Simulation summary

Compound, Case, Method, Remark, ⁶⁷Zn quadrupole coupling C_Q (eQV_zz/h) [MHz]
amorphous form of InGaZnO4, "Zn atom (bonded to 4 O; 3.75 Å from the defect) at interstitial H (charge -1; as a hydroxyl; nearest metals Zn at 2.2 Å, Zn at 2.4 Å, In at 2.8 Å, Ga at 2.9 Å and Zn at 3.1 Å)", LAK on r2SCAN geometries, "such values missed their lab check; a learned potential made the glass; metals trap two of the electrons, and in HSE06 such forms are almost never as stable as charge +1; includes a lasting rearrangement of the glass", 23.2